Simulation summary

Within r2SCAN+rVV10, Ru(EtCp)2 adsorbed on Ru(0001), with a full layer of H in fcc hollows (intact molecule, surface coverage 0.99 nm^-2) is found to have an adsorbate net charge from Bader analysis of 0.06 e and a Φ(with adsorbate) − Φ(without adsorbate) of -0.58 eV.
Within transition-state theory on r2SCAN-D4//PBE0-D3(BJ), the gas-phase reaction MoI3 + NH3 → MoI2(NH2) + HI (remark: not checked against measurements; the barrier from the reactants' complex may be much higher) is found to have a base-10 logarithm of the per-molecule reaction rate in s⁻¹ at 200 °C and p(co-reactant) = 100 Pa of -3.8, a base-10 logarithm of the per-molecule reaction rate in s⁻¹ at 300 °C and p(co-reactant) = 100 Pa of -2.5 and a base-10 logarithm of the per-molecule reaction rate in s⁻¹ at 400 °C and p(co-reactant) = 100 Pa of -1.6.
an intermediate of the gas-phase ligand exchange Mo(CH2CHCH2)Cp(CO)2 + AlCl3 → MoCpCl(CO)2 + Al(CH2CHCH2)Cl2 (spin singlet, original and newly formed bonds coexisting) was studied in ωB97X-D3(BJ), where its molybdenum–carbon distance for the bond that the reaction cleaves equals 2.33 Å, its MBO(Mo–C) for the bond broken during the reaction equals 1.29, its aluminum–chlorine distance for the bond that the reaction cleaves equals 2.26 Å, its MBO(Al–Cl) for the bond broken during the reaction equals 0.65, its r_Mo–Cl (bond formed during the reaction) equals 2.54 Å and its Mayer bond order of the Mo–Cl bond formed in the reaction equals 0.64.
Within ωB97M-V//ωB97X-D3(BJ), the gas-phase dissociation MoCl2(NH2)⁺ → MoCl2 + NH2⁺ (remark: not checked against measurements) is found to have a dissociation energy D_0 of 6.40 eV.
Within ωB97X-D3(BJ), the transition state of the gas-phase silylation WH2Cp2 + SiH4 → WH2(SiH3)Cp + CpH (step 1 of the 2-step singlet mechanism) is found to have a r_H–C (bond formed during the reaction) of 2.66 Å and a Mayer bond order of the H–C bond formed in the reaction of 0.00.
Co migration by the interstitial mechanism in bixbyite In2O3 (Ia-3) (path: the lowest for long-range travel, charge +2) was studied in HSE (remark: a rival form or path lies close; the supercell may bias an open shell's anisotropy; not checked against measurements), where its dE_m/dε for in-plane biaxial strain, (001) plane (ε > 0 in tension, min. over orientations) equals -106 meV/%, its strain derivative of the migration barrier for biaxial strain in the (001) plane (tensile positive), maximum over orientations equals -33 meV/%, its smallest signed change in migration barrier per unit tensile strain over all orientations, uniaxial stress along [110] equals -82 meV/% and its highest change in migration barrier per unit tensile strain over all orientations, uniaxial stress along [110] equals 46 meV/%.
wurtzite GaN co-doped with Zn (8.33% of cation sites) and Ti (8.33% of cation sites) (no applied stress, one SQS realization with cell contents Ga$_{40}$Zn$_{4}$Ti$_{4}$N$_{48}$, uniformly poled (one domain)) was studied in HSE (remark: the same calculation in r2SCAN+rVV10 missed its lab check), where its piezoelectric charge coefficient (d33) equals 3.3 pm/V, its piezoelectric charge coefficient (d31) equals -1.5 pm/V, its piezoelectric charge coefficient (d15) equals -2.5 pm/V and its clamped-film piezoelectric coefficient d33,f along c equals 2.39 pm/V.
Within B2GP-PLYP-D3(BJ)//ωB97X-D3(BJ), the gas-phase dissociative electron attachment e⁻ + TaF4(OSiMe3) → TaF3(OSiMe3)⁻ + F (remark: not checked against measurements) is found to have a thermodynamic threshold energy at 0 K of 4.58 eV.
Within RPBE on rescaled r2SCAN geometries, a single F atom inserted into amorphous Ti$_{37}$Al$_{27}$C$_{36}$ (averaged over supercells, no ZPE correction) (remark: not checked against measurements; a cell of the glass isn't fully settled; for H in metallic glasses such barriers are mostly above the measured ones; a learned potential made the glass) is found to have a per-atom activation energy of the permeation coefficient with F$_{2}$ gas as the reference state of -1.97 eV.
Within vdW-DF2, H$_{2}$S on the unpassivated, W-terminated (0001) surface of WC (intact molecule, surface coverage 1.14 nm^-2) (remark: the same calculation in r2SCAN+rVV10 missed its lab check; at best metastable, as a reacted form is lower in r2SCAN+rVV10) is found to have an adsorption energy E$_{ads}$ (negative = exothermic) of -0.52 eV.
an antiparallel bilayer of BN in Ab Cb stacking (atomic planes listed from the bottom, A/B/C for anions and a/b/c for cations) was studied in optB86b-vdW (remark: not checked against measurements), where its interlayer shear mode of rigid layers equals 27.6 1/cm and its layer-breathing phonon frequency with the layers treated as rigid equals 86.5 1/cm.
Within GGA-PBEsol, the band of the skeletal bend at Si bonded to two C, N and O (the lower in wavenumber of 2 such; 2 modes per cell) at the reacting site after the step O-H* + SiMe2(NMe2)2 → O-SiMe2(NMe2)* + HNMe2 on hydroxylated monoclinic HfO$_{2}$($\bar{1}$11) with terminal and bridging OH densities of 2.3 and 2.3 nm⁻² respectively (1.3 nm² surface cell) (remark: not checked against measurements; the product may have lower forms; less sure, as it couples to atoms that were held) is found to have an infrared band strength per cell for out-of-plane polarisation of 1.3 km/mol.
Within RPBE//r2SCAN+rVV10, the reaction O(g) → O(surface) on O-covered Rh(100) at a coverage of 7.0 O atoms/nm², starting from the clean surface (1.15 nm² supercell) (remark: r2SCAN+rVV10 missed its lab check) is found to have a mean energy change of the reaction on going from zero to this coverage of -4.48 eV.
Within harmonic transition-state theory on optB88-vdW//rev-vdW-DF2, the reaction CH3C(N)NC(CH2)O* → CH3C(N)NC(CH)O* + H* on Cu(111) (remark: the same calculation in rev-vdW-DF2 missed its lab check on barriers) is found to have a log10 k$_{fwd}$ (s⁻¹) at 200 °C of -0.7, a log10 k$_{fwd}$ (s⁻¹) at 300 °C of 1.8, a log10 k$_{fwd}$ (s⁻¹) at 400 °C of 3.5 and a log10(k$_{rev}$/s⁻¹) at 300 °C, per site at unit coverages of 8.3.
Within HSE, the Cu interstitial in α-quartz SiO$_{2}$ (energetically preferred configuration in each charge state) (remark: a doubtful state; not checked against measurements) is found to have a relaxation volume for q = -1, E$_{F}$ at the VBM of 41.0 Å3, a charge-state -1 relaxation volume, Fermi level pinned to the conduction band edge of 24.1 Å3, a strain derivative of the defect formation energy, dE_f/dε, for biaxial tension in the (001) plane, q = -1, E$_{F}$ at the VBM of -228 meV/%, a minimum ∂E$_{form}$/∂ε over orientations, uniaxial tension along [100] with lateral relaxation, charge state -1, Fermi level at E$_{v}$ of -113 meV/% and a maximum strain derivative of the defect formation energy over orientations, uniaxial tension along [100], charge state -1, Fermi level at the VBM of -107 meV/%.
Within r2SCAN on r2SCAN+rVV10 geometries, a surface Ni atom (bonded to 4 Si, and to S of the adsorbate; 0.1 Å above the adsorbate-free surface's top heavy atom) beside intact adsorbed COS on pristine (010) facet of Pnma NiSi (smallest lattice constant b) (0.89 nm⁻² coverage) (remark: the thin slab distorts; the surface is metastable, as it has a lower form) is found to have a ground-state Bader charge of Ni of -0.40 e and a Bader charge of Ni with the core hole (hole charge included) of -0.02 e.
Within LAK on r2SCAN geometries, an In atom (neighbours O at 2.06, 2.07, 2.08 and 2.10 Å; nearest metal Zn at 3.01 Å; 3.78 Å from the defect) at an O vacancy holding one H (charge 0; as H on metal; the missing O was bonded to 1 Ga and 3 Zn; nearest metals Ga at 1.6 Å, Zn at 1.8 Å, Zn at 2.2 Å, Zn at 3.7 Å and Zn at 3.8 Å) in low-density a-InGaZnO$_{4}$ (ρ = 4.75 g/cm³) (remark: not checked against measurements; a learned potential made the glass; the isotropic part lacks core polarization; this form is never the stable one in HSE06) is found to have an isotropic ¹¹⁵In HFCC of 175 MHz, a ¹¹⁵In hyperfine interaction along the principal axis of weakest coupling of 171 MHz, a middle eigenvalue of the In-115 hyperfine matrix (ordered by magnitude) of 171 MHz and a ¹¹⁵In A-tensor principal value (largest by absolute value) of 183 MHz.
Within HSE, Ge substituting for N in beta-Si$_{3}$N$_{4}$ (defect charge 0, S = 1/2, N position (3 × Si, d$_{avg}$ = 1.73 Å), ~C3h point symmetry) (remark: this charge is never the stable one) is found to have a total spin population on the Ge atoms of 0.54 electrons, a total spin population on the N atoms of 0.34 electrons and a total spin population on the Si atoms of 0.12 electrons.
The reaction Hf(MeCp)2Me(OMe) → Hf(MeCp)2(OMe)* + Me* (Hf(MeCp)2Me(OMe) = methoxo(methyl)bis(methylcyclopentadienyl)hafnium) at a full inhibitor layer of bis(dimethylamino)dimethylsilane (bound by SiMe2(NMe2)2 → SiC4H12N* + C2H6N*; 1.3 per nm²) on clean (110) facet of W (10 Pa gas pressure, 1.48 nm² cell) was studied in transition-state theory on optB88-vdW//r2SCAN+rVV10 (remark: not checked against measurements; an unconfirmed saddle; the inhibitors move aside, over an unknown barrier; with estimated vibrations), where its log10 of the first-order rate constant for reaction of the adsorbed species, in s⁻¹, at 250 °C equals -11.7.
lanthanum-doped AlN, hexagonal BN-like polymorph with planarity enforced, 8.33% cation-site doping (in-plane lattice fixed to that of wurtzite (0001) at -1% biaxial strain, one Al$_{44}$La$_{4}$N$_{48}$ special quasirandom structure) was studied in LDA (remark: not checked against measurements), where its energy difference from the wurtzite film, E − E$_{film}$(wurtzite) equals 488.4 meV per formula unit.
Within harmonic transition-state theory on r2SCAN+rVV10//rev-vdW-DF2, the conversion of adsorbed AlH(CH$_{3}$)$_{2}$ and adsorbed TaCl$_{5}$ into adsorbed AlH(CH$_{3}$)$_{2}$Cl and adsorbed TaCl$_{4}$ on Al-terminated Al$_{3}$Ta(110) (remark: the same calculation in rev-vdW-DF2 missed its lab check on barriers) is found to have a log10 of the forward rate constant in site⁻¹ s⁻¹ at 200 °C and unit coverages of 6.8, a log10 of the forward rate constant in site⁻¹ s⁻¹ at 300 °C and unit coverages of 7.7 and a log10 of the forward rate constant in site⁻¹ s⁻¹ at 400 °C and unit coverages of 8.4.
Within r2SCAN+rVV10, the reaction CH3O3S* + H2 → MeSO3H + H* at a full inhibitor layer of methanesulfonic acid (bound by MeSO3H + OH* → CH3SO3* + H2O; 3.6 per nm²) on a-Al$_{2}$O$_{3}$ slab with 7.2 surface OH per nm² (surface cell area 1.11 nm²) (remark: one patch of a glass that a learned potential made; the reference surface relaxed to a lower form; the slab has a lower form) is found to have a d$_{TS}$(H–O) of the bond formed in the reaction of 1.19 Å, a d$_{TS}$(H–Al) of the bond formed in the reaction of 1.70 Å, a H-H separation in the transition state, bond broken in the reaction of 0.99 Å, an O–Al separation at the saddle point for the bond that breaks of 2.56 Å, a lower bound on the imaginary frequency of the transition state of 257 1/cm and a ZPE(TS) − ZPE(separated reactants) of 0.11 eV.
Within scalar-relativistic r2SCAN, an isolated neutral Be–Rh atom pair (zero of energy at infinitely separated atoms, lowest electronic state obtained) (remark: not checked against measurements) is found to have a pair potential V(r) at r = 1.5 Å of -0.603 eV and a pair potential V(r) at r = 1.6 Å of -1.712 eV.
An O atom (bonded to 1 In, 1 Ga and 1 Zn; 2.84 Å from the defect) at an O vacancy (charge +2; the missing O was bonded to 1 In, 1 Ga and 2 Zn; nearest metals In at 2.3 Å, Zn at 2.4 Å, Zn at 2.5 Å, Ga at 3.1 Å and Zn at 3.2 Å) in amorphous mixed oxide of indium, gallium and zinc in the atomic proportions 4:1:1 was studied in LAK on r2SCAN geometries (remark: such values missed their lab check; a learned potential made the glass; includes a lasting rearrangement of the glass), where its ¹⁷O quadrupolar coupling constant C_Q equals 3.87 MHz.